Calculations on LiNbF3 [#194] with DFT-PBE yield a bulk modulus of 45 GPa.